Task: estimate the r2SCAN meta-GGA result for amorphous In-Mg oxide (In:Mg = 5:1) (remark: a learned potential made the glass; not checked against measurements).
Answer: O coordination number distribution, CN = 3 16 %, O coordination number distribution, CN = 4 81 % and O coordination number distribution, CN = 5 2 %